crystal & system & method & remark & result \\
\hline
adsorbate-free Si(001)-(2 × 1) & reaction SiH3Cl(g) → SiH2Cl* + H* (dissociative adsorption) at facing atoms of two dimer rows (bare Si and bare Si), slab area 2.36 nm² per cell & transition-state theory on HSE06-D3(BJ)//r2SCAN+rVV10 & r2SCAN+rVV10 missed its lab check on barriers & log10 surface reaction rate constant (s⁻¹, from the adsorbed state, 400 °C) 10.7; log10 surface reaction rate constant (s⁻¹, from the adsorbed state, 600 °C) 10.8; log10 surface reaction rate constant (s⁻¹, from the adsorbed state, 800 °C) 10.9 \\
β-Si3N4(0001) slab capped with 6.0 NH2/nm² and 6.0 NH/nm² & etch step (*N)2(*NH)Ge(NH2) + HCl(g) → (*N)2(*NH)GeCl + NH3(g) (HCl replacing NH2; Ge in place of the reacting Si atom), supercell cross-section 1.50 nm² & transition-state theory on RPBE//r2SCAN+rVV10 & r2SCAN+rVV10 missed its lab check on barriers; a higher saddle may lie on the way; a proton is already shared or passed in the adsorbed state; the saddle covers only a later part of the step; this method's largest rise lies between other states & log10 of the elementary-step rate constant in s⁻¹ from the adsorbed state at T = 25 °C -8.2; log10 of the elementary-step rate constant in s⁻¹ from the adsorbed state at T = 250 °C 0.9; log10 of the elementary-step rate constant in s⁻¹ from the adsorbed state at T = 600 °C 5.8 \\
hydroxylated α-cristobalite SiO2(101) with 4.9 single silanols per nm² & reaction O-H* + BCl3 → O-BCl2* + HCl (first ligand exchange), periodic surface cell, 1.63 nm² & transition-state theory on rev-vdW-DF2//r2SCAN+rVV10 & r2SCAN+rVV10 missed its lab check on barriers; a lower path may exist; other bonds change too & log10 k_ads→TS (k in s⁻¹) at 100 °C 7.7; log10 k_ads→TS (k in s⁻¹) at 200 °C 8.7 \\
Ge(111) with a monolayer of H (one on each outermost Ge atom) & etch step (*Ge)2GeF2 + HF(g) + HF(g) → (*Ge)GeF3 + *GeH + HF(g) (HF breaking the Ge-Ge back bond, with a second HF as the proton's relay; once the site has reacted with 1 HF), supercell cross-section 1.25 nm² & transition-state theory on HSE06-D3(BJ)//r2SCAN+rVV10 & r2SCAN+rVV10 missed its lab check on barriers; a lower path may exist & log10 of the elementary-step rate constant in s⁻¹ from the adsorbed state at T = 25 °C -30.7; log10 of the elementary-step rate constant in s⁻¹ from the adsorbed state at T = 250 °C -12.6; log10 of the elementary-step rate constant in s⁻¹ from the adsorbed state at T = 600 °C -3.0 \\